Computed values

Within MACE-MPA-0 (machine-learned potential), As substituting for Ge in GeSi11 (P3m1) (1 in 4) is found to have a substitution energy of 0.0 eV.
Within LDA, a substitutional phosphorus atom in a sheet of carbon (1 in 54) (remark: doubtful: it includes the strain energy of another functional's geometry) is found to have a substitution energy of 2.8 eV.
Within PBE+D3(BJ), a substitutional sulfur impurity at the nitrogen site (site 4 of 4) in ordered Al0.25Ga0.75N (No. 156) (1 in 16) (remark: doubtful: it includes the strain energy of another functional's geometry) is found to have a substitution energy of 2.1 eV.
Within TPSS, a substitutional gallium impurity at the tin site in SnSr2S4 (No. 40) (1 in 4) (remark: doubtful: it includes the strain energy of another functional's geometry) is found to have a substitution energy of 0.9 eV.
Within WC, a substitutional palladium impurity at the platinum site in platinum diarsenide (No. 205) (1 in 8) (remark: doubtful: it includes the strain energy of another functional's geometry) is found to have a substitution energy of 0.6 eV.
A substitutional chromium impurity at the tungsten site in rhombohedral tungsten disulphide (1 in 16) was studied in PBE (remark: doubtful: it includes the strain energy of another functional's geometry), where its substitution energy equals 0.7 eV.
Within PBEsol, a substitutional niobium impurity at the molybdenum site in Mo2WC3 (No. 187) (1 in 8) is found to have a substitution energy of 0.0 eV.
Within SevenNet-l3i5 (machine-learned potential), P substituting for N (site 3 of 6) in AlB5N6 (Cm) (1 in 24) is found to have a substitution energy of 3.3 eV.
Within r2SCAN, Mo substituting for W in W (Im-3m) (1 in 32) (remark: doubtful: it includes the strain energy of another functional's geometry) is found to have a substitution energy of 0.0 eV.
N substituting for O (next to 2 Ge and 1 Si) in GeSiO4 (Cmmm) (1 in 16) was studied in SevenNet-l3i5 (machine-learned potential), where its substitution energy equals 4.8 eV.
Within LAK, Se substituting for P (site 4 of 4) in Al3P2As (P3m1) (1 in 16) (remark: doubtful: it includes the strain energy of another functional's geometry) is found to have a substitution energy of 1.3 eV.
Within PBE, a substitutional chlorine impurity at the selenium site (7-fold site) in ZnNa6Se4 (No. 186) (1 in 16) (remark: doubtful: it includes the strain energy of another functional's geometry) is found to have a substitution energy of 0.2 eV.
Within PBEsol, a substitutional gold impurity at the lithium site in SnPd2Li (No. 225) (1 in 8) is found to have a substitution energy of 1.0 eV.
Within LDA, a substitutional indium impurity at the tin site in SnZrTe4 (No. 164) (1 in 4) (remark: doubtful: it includes the strain energy of another functional's geometry) is found to have a substitution energy of -0.1 eV.
Within PBE, a substitutional lead impurity at the gallium site in GaInCdSe4 (No. 82) (1 in 5) is found to have a substitution energy of 1.4 eV.
A substitutional vanadium impurity at the tungsten site in MoWS2Te2 (No. 156) (1 in 4) was studied in optB88-vdW (remark: doubtful: it includes the strain energy of another functional's geometry), where its substitution energy equals -0.6 eV.
Within MACE-MPA-0 (machine-learned potential), Cl substituting for Te in Mn3Se2Te (P-3m1) (1 in 6) is found to have a substitution energy of -0.6 eV.
Within r2SCAN, a substitutional carbon impurity at the nitrogen site in NbTa2N3 (No. 174) (1 in 18) (remark: doubtful: it includes the strain energy of another functional's geometry) is found to have a substitution energy of 1.5 eV.
Cd substituting for Al (site 2 of 3) in Mg5Al3 (Amm2) (1 in 24) was studied in PBE+D3(BJ) (remark: doubtful: it includes the strain energy of another functional's geometry), where its substitution energy equals -0.3 eV.
Within vdW-DF-cx, Hf substituting for Mo (site 1 of 2) in TaNbMo2P4 (Amm2) (1 in 6) (remark: doubtful: it includes the strain energy of another functional's geometry) is found to have a substitution energy of -1.3 eV.
Within PET-OMat-S (machine-learned potential), Si substituting for C (site 1 of 2) in HfMoC (P31m) (1 in 9) is found to have a substitution energy of 1.6 eV.
Within MACE-MPA-0 (machine-learned potential), a substitutional platinum impurity at the cobalt site in B20 cobalt monosilicide (No. 198) (1 in 16) is found to have a substitution energy of 0.8 eV.
Within rVV10, N substituting for C (site 3 of 5) in Si6C5Ge (P1) (1 in 10) (remark: doubtful: it includes the strain energy of another functional's geometry) is found to have a substitution energy of 0.1 eV.
A substitutional arsenic impurity at the silicon site (site 4 of 4) in IrNi3Si4 (No. 6) (1 in 16) was studied in PBE (remark: doubtful: it includes the strain energy of another functional's geometry), where its substitution energy equals 0.7 eV.
Within LDA, a substitutional zirconium impurity at the titanium site in VTiSi4 (No. 5) (1 in 6) (remark: doubtful: it includes the strain energy of another functional's geometry) is found to have a substitution energy of 0.1 eV.
Within PW91, a substitutional indium impurity at the zinc site in ordered ZnTe0.25Se0.75 (No. 215) (1 in 16) (remark: doubtful: it includes the strain energy of another functional's geometry) is found to have a substitution energy of 1.3 eV.
Within PET-OMAD-S (machine-learned potential), W substituting for Nb (site 1 of 2) in TaNbSi4 (P2) (1 in 6) is found to have a substitution energy of 0.9 eV.
A substitutional arsenic impurity at the phosphorus site in cristobalite-type boron phosphate (No. 82) (1 in 5) was studied in r2SCAN (remark: doubtful), where its substitution energy equals 4.2 eV.
A substitutional chlorine impurity at the carbon site (site 2 of 3) in Ta4ZrC5 (No. 166) (1 in 20) was studied in rev-vdW-DF2 (remark: doubtful: it includes the strain energy of another functional's geometry), where its substitution energy equals 2.2 eV.
A substitutional titanium impurity at the indium site in InScYN3 (No. 44) (1 in 9) was studied in r2SCAN, where its substitution energy equals -3.1 eV.
Within PBEsol, Al substituting for Sn in HfSn2GeO8 (Immm) (1 in 4) (remark: doubtful: it includes the strain energy of another functional's geometry) is found to have a substitution energy of -1.7 eV.
P substituting for O (next to 1 Co, 1 Pt and 2 Zn) in Pt2ZnCoO4 (P2/m) (1 in 16) was studied in r2SCAN (remark: doubtful: it includes the strain energy of another functional's geometry), where its substitution energy equals 3.7 eV.